{"formula": "SrMnBi2", "sg": "P4/nmm", "xc": "GGA-PBEsol", "lattice constant a [angstrom]": 4.502, "c lattice constant [angstrom]": 11.21, "mass per unit volume [g/cm3]": 8.198, "mean nearest-neighbour distance [angstrom]": 3.045}
{"formula": "TiNbSi4", "sg": "Amm2", "xc": "GGA-PBE", "lattice constant a [angstrom]": 3.595, "cell length b [angstrom]": 3.552, "c lattice constant [angstrom]": 13.80, "mass per unit volume [g/cm3]": 4.771, "mean nearest-neighbour distance [angstrom]": 2.519}
{"formula": "ScGaAl2O6", "sg": "R3", "xc": "GGA-PBE", "lattice constant a [angstrom]": 5.001, "c lattice constant [angstrom]": 13.67, "mass per unit volume [g/cm3]": 4.451, "mean nearest-neighbour distance [angstrom]": 1.917, "d_min(Ga–first shell) [angstrom]": 1.945, "maximum distance from Ga to its first-shell neighbors [angstrom]": 2.175}
{"formula": "Fe2PtPd", "sg": "Pmm2", "case": "NSP calculation", "xc": "GGA-PBEsol", "lattice constant a [angstrom]": 3.668, "cell length b [angstrom]": 3.694, "c lattice constant [angstrom]": 10.98, "mass per unit volume [g/cm3]": 13.84, "mean nearest-neighbour distance [angstrom]": 2.531}
{"formula": "ordered YRe2Si0.5Ge0.5C", "sg": "Amm2", "case": "-1.6% (001) biaxial strain", "xc": "GGA-PBEsol", "lattice constant a [angstrom]": 7.198, "cell length b [angstrom]": 3.873, "c lattice constant [angstrom]": 10.98, "mass per unit volume [g/cm3]": 11.36, "mean nearest-neighbour distance [angstrom]": 2.190, "d_min(Ge–first shell) [angstrom]": 2.488}
{"formula": "TiSi3O8", "sg": "C2/m", "xc": "GGA-PBEsol", "lattice constant a [angstrom]": 8.551, "cell length b [angstrom]": 5.530, "c lattice constant [angstrom]": 4.299, "mass per unit volume [g/cm3]": 4.250, "mean nearest-neighbour distance [angstrom]": 1.790, "conventional unit cell angle β [degrees]": 90.79}
{"formula": "CoAl7", "sg": "Pmmm", "case": "+1.5% (001) biaxial strain", "xc": "GGA-PBEsol", "lattice constant a [angstrom]": 2.847, "cell length b [angstrom]": 3.849, "c lattice constant [angstrom]": 10.95, "mass per unit volume [g/cm3]": 3.429, "mean nearest-neighbour distance [angstrom]": 2.626, "d_min(Al–first shell) [angstrom]": 2.463}
{"formula": "ordered Hg0.5Zn0.5F2", "sg": "I41/amd", "xc": "GGA-PBE", "lattice constant a [angstrom]": 5.413, "c lattice constant [angstrom]": 10.59, "mass per unit volume [g/cm3]": 7.319, "mean nearest-neighbour distance [angstrom]": 2.278}
{"formula": "BaSb2", "sg": "P21/m", "xc": "GGA-PBE", "lattice constant a [angstrom]": 5.251, "cell length b [angstrom]": 4.460, "c lattice constant [angstrom]": 9.503, "mass per unit volume [g/cm3]": 5.797, "mean nearest-neighbour distance [angstrom]": 3.153, "conventional unit cell angle β [degrees]": 101.4}
{"formula": "ordered Mg0.25Cd0.5Zn0.25O", "sg": "P3m1", "xc": "GGA-PBEsol", "lattice constant a [angstrom]": 3.388, "c lattice constant [angstrom]": 11.25, "mass per unit volume [g/cm3]": 5.619, "mean nearest-neighbour distance [angstrom]": 2.022}
{"formula": "Rh3Co7", "sg": "P3m1", "case": "-2% biaxial strain in the (0001) plane", "xc": "GGA-PBEsol", "lattice constant a [angstrom]": 2.513, "c lattice constant [angstrom]": 20.49, "mass per unit volume [g/cm3]": 10.69, "mean nearest-neighbour distance [angstrom]": 2.457, "d_min(Rh–first shell) [angstrom]": 2.513, "maximum distance from Rh to its first-shell neighbors [angstrom]": 2.715}
{"formula": "TaW3S7Se", "sg": "P3m1", "case": "+3% (0001) biaxial strain", "xc": "PBE+D3(BJ)", "lattice constant a [angstrom]": 3.302, "c lattice constant [angstrom]": 24.10, "mass per unit volume [g/cm3]": 7.559, "mean nearest-neighbour distance [angstrom]": 2.454, "d_min(W–first shell) [angstrom]": 2.429, "maximum distance from W to its first-shell neighbors [angstrom]": 2.547}
{"formula": "In6Te7", "sg": "P21/m", "case": "pressure: 4 GPa", "xc": "GGA-PBEsol", "lattice constant a [angstrom]": 9.631, "cell length b [angstrom]": 4.219, "c lattice constant [angstrom]": 17.89, "mass per unit volume [g/cm3]": 7.361, "mean nearest-neighbour distance [angstrom]": 2.892, "d_min(In–first shell) [angstrom]": 2.837}
{"formula": "ordered In0.625Al0.375N", "sg": "C2/m", "xc": "r²SCAN", "lattice constant a [angstrom]": 10.95, "cell length b [angstrom]": 6.292, "c lattice constant [angstrom]": 5.431, "mass per unit volume [g/cm3]": 7.214, "mean nearest-neighbour distance [angstrom]": 2.163, "conventional unit cell angle β [degrees]": 109.3}
{"formula": "Ba2MnGe2O8", "sg": "P4bm", "xc": "PBE+U", "lattice constant a [angstrom]": 8.741, "c lattice constant [angstrom]": 5.469}
{"formula": "dicopper antimonide", "sg": "P4/nmm", "xc": "GGA-PBE", "lattice constant a [angstrom]": 4.032, "c lattice constant [angstrom]": 6.144, "mass per unit volume [g/cm3]": 8.272, "mean nearest-neighbour distance [angstrom]": 2.616, "d_min(Sb–first shell) [angstrom]": 2.669, "maximum distance from Sb to its first-shell neighbors [angstrom]": 2.860, "experimental value": "a = 3.99, c = 6.09 Å (Cu2Sb type), density 8.42 g/cm³ (cuprostibite, calculated from cell, natural mineral, X-ray)"}